Calculated properties

Crystal  Space group  Functional  Result
MoN2F5  No. 71  r²SCAN+U+rVV10  elastic constant C11 175 GPa; elastic constant C12 6.4 GPa; elastic constant C13 5.0 GPa; elastic constant C22 15.3 GPa; elastic constant C23 3.3 GPa; elastic constant C33 18.2 GPa
MnRh5Zn6  No. 71  r2SCAN  elastic constant C44 116 GPa; elastic constant C55 43.0 GPa; elastic constant C66 110 GPa
ZrTiCSe  P-3m1  r2SCAN  elastic constant C11 303 GPa; elastic constant C12 81.3 GPa; elastic constant C13 93.8 GPa; elastic constant C33 322 GPa; elastic constant C44 131 GPa; elastic constant C14 -11.6 GPa
C22H26Br2N2O2  P-1  r²SCAN+rVV10  elastic constant C45 3.2 GPa; elastic constant C46 0.5 GPa; elastic constant C56 0.5 GPa
LaCo3  R-3m  r2SCAN  elastic constant C11 188 GPa; elastic constant C12 83.1 GPa; elastic constant C13 42.3 GPa; elastic constant C33 130 GPa; elastic constant C44 16.7 GPa; elastic constant C14 6.2 GPa
Nb2PS10  No. 18  r²SCAN+rVV10  elastic constant C11 93.9 GPa; elastic constant C12 10.0 GPa; elastic constant C13 12.1 GPa; elastic constant C22 22.2 GPa; elastic constant C23 3.2 GPa; elastic constant C33 21.4 GPa
LaMgPd4Sb2  No. 166  r2SCAN  elastic constant C11 160 GPa; elastic constant C12 103 GPa; elastic constant C13 66.1 GPa; elastic constant C33 129 GPa; elastic constant C44 23.4 GPa; elastic constant C14 -6.8 GPa
La4B2N5  No. 12  r2SCAN  elastic constant C11 267 GPa; elastic constant C12 86.5 GPa; elastic constant C13 84.2 GPa; elastic constant C22 206 GPa; elastic constant C23 85.2 GPa; elastic constant C33 263 GPa